| crystal | system | functional | remark | result |
|---|---|---|---|---|
| bare TiN(100) | reaction Ru(EtCp)2 → C14H17Ru* + H* (by C-H scission, on the surface's metal atoms; Ru(EtCp)2 = bis(ethylcyclopentadienyl)ruthenium) at a full inhibitor layer of (dimethylamino)dimethyl(octyl)silane (bound by SiMe2(nOct)(NMe2) → SiC12H28N* + ½ H2; 1.1 per nm²), 1.78 nm² cell | optB88-vdW//r2SCAN+rVV10 | not checked against measurements | transition-state energy (relative to the separated reactants) 1.00 eV; shift of the transition-state energy by the inhibitor (inhibited less uninhibited surface, each at its best site) 0.79 eV; reaction energy (from the separated reactants to the adsorbed products) 0.77 eV |
| a-HfO$_2$ with a surface OH coverage of 6.7 per nm² | reaction [C8H17O3P]* + HfCl4 → Cl* + [C8H17O3P]HfCl3* at a full inhibitor layer of octylphosphonic acid (bound by OctPO3H2 + OH* → PC8H17O3* + H* + H2O; 5.0 per nm²), 1.19 nm² surface unit cell | optB88-vdW//r2SCAN+rVV10 | not checked against measurements; one patch of a glass that a learned potential made; the reference layer relaxed to a lower form; the top may be a constrained point on the way into the layer | transition-state energy (relative to the separated reactants) 1.44 eV; activation barrier (from the adsorbed state) 1.94 eV |